PBE+D3(BJ) gives SnMoSe2S2 (Pm) a Se–neighbour distance averaged over the 3 closest atoms of 2.629 Å and a S–neighbour distance averaged over the 3 closest atoms of 2.510 Å.

DFT-HSE06 predicts that TiO2 (titanium dioxide) (P3121) has a calculated band gap of 4.91 eV. When TiO2 (phase not stated) is measured, the band gap is 3.0 eV (298 K).

DFT-PBEsol gives the point defect C_N (next to 1 Nb and 5 Ta) in Ta2NbN3 (Cm) (with 16.7% carbon) a lattice constant a of 7.659 Å, a b-axis length of 2.944 Å, a cell parameter along the c axis of 5.840 Å, an average nearest-neighbor distance at the 6-coordinate dopant site of 2.219 Å and a per-atom volume change ΔV/V0 of 0.797 %.

PBEsol+D3 predicts that rocksalt sodium hydride has a VRH shear modulus G of 21.08 GPa, a Young's modulus E in the Hill approximation of 48.51 GPa, an elastic stiffness c11 of 48.02 GPa, an elastic stiffness c12 of 10.71 GPa, an elastic stiffness c44 of 22.87 GPa and a ν (Hill average) of 0.151.

DFT-PBE predicts that a 2D sheet of ordered ScSbSe2Te0.5S0.5 (remark: doubtful: it includes the strain energy of another functional's geometry) has an alloy formation energy referenced to the corresponding ScSbSe2Te and ScSbSe2S sheets of -2.264 meV per atom.

PET-MAD-S 1.6 (machine-learned potential) predicts that In2Sn (0 1 0) (C2/m) (8.4 Å thick) has a γ_surf of 0.40 J/m^2.

DFT-PBEsol gives the point defect Ge_C⁰ (site 3 of 4) in ordered Si2.5Ge0.5C2 (Cm) (30-site supercell) (remark: doubtful) a DOS within ~0.4 eV of EF of 0.099 states/eV per atom.

DFT-PBE predicts that hexagonal lithium iodide (10-10) (7.9 Å thick) has a γ_surf of 0.11 J/m^2.

DFT-PBE predicts that the point defect Zn_Mg⁰ (site 3 of 3) in Mg5Zn2O7 (P-1) (28-atom supercell, referenced to the pure elements) has a defect formation enthalpy ΔHf of 2.89 eV.

HSEsol gives a 2D sheet of ordered HfPtSe1.5S0.5Te2 (remark: doubtful: the cells may differ in a second way, such as a distortion that only some of them made, so their differences needn't come from the stated change) an EA of 4.46 eV.

PBEsol0 gives the point defect V_Ga⁰ (next to 4 P) in ordered GaP0.75As0.25 (Amm2) (32-site supercell) a calculated energy of the lowest unoccupied state relative to the highest occupied state of 0.000 eV and a largest on-site spin moment of 0.184 μ_B.

PET-OMat-S (machine-learned potential) gives WSiC2 (P-4m2) a cell volume per atom of 11.8 Å³/atom.